With DFT (r2SCAN), we obtain for rhombohedral In6TeO12 in No. 148 (at 600 K) a cutoff frequency for 50% of the phonon heat transport in 100 nm grains of 63 cm⁻¹ and a cutoff frequency for 90% of the phonon heat transport in 100 nm grains of 301 cm⁻¹.

Calculations on orthorhombic AuNiF in No. 31 (at 300 K) with DFT (r2SCAN) yield a cutoff frequency for 50% of the phonon heat transport in 100 nm grains of 57 cm⁻¹ and a cutoff frequency for 90% of the phonon heat transport in 100 nm grains of 175 cm⁻¹.

Calculations on SrSe2O5 in P-1 (at 600 K) with DFT (r2SCAN) yield a cutoff frequency for 50% of the phonon heat transport in 100 nm grains of 37 cm⁻¹ and a cutoff frequency for 90% of the phonon heat transport in 100 nm grains of 165 cm⁻¹.

Calculations on rhombohedral SnCr2MnO6 in No. 146 (at 600 K) with r²SCAN+U yield a cutoff frequency for 50% of the phonon heat transport in 100 nm grains of 92 cm⁻¹ and a cutoff frequency for 90% of the phonon heat transport in 100 nm grains of 227 cm⁻¹.

With DFT (r2SCAN), we obtain for trigonal AlBiTeO6 in No. 163 (at 600 K) a cutoff frequency for 50% of the phonon heat transport in 100 nm grains of 93 cm⁻¹ and a cutoff frequency for 90% of the phonon heat transport in 100 nm grains of 405 cm⁻¹.

With r²SCAN+U, we obtain for orthorhombic Cr3YBa2O7 in No. 47 (at 600 K) a cutoff frequency for 50% of the phonon heat transport in 100 nm grains of 101 cm⁻¹ and a cutoff frequency for 90% of the phonon heat transport in 100 nm grains of 415 cm⁻¹.

Calculations on trigonal CoMgTeO6 in No. 163 (at 300 K) with r²SCAN+U yield a cutoff frequency for 50% of the phonon heat transport in 100 nm grains of 105 cm⁻¹ and a cutoff frequency for 90% of the phonon heat transport in 100 nm grains of 258 cm⁻¹.

Calculations on BiMn3(BO3)4 in C2 (at 600 K) with r²SCAN+U yield a cutoff frequency for 50% of the phonon heat transport in 100 nm grains of 96 cm⁻¹ and a cutoff frequency for 90% of the phonon heat transport in 100 nm grains of 415 cm⁻¹.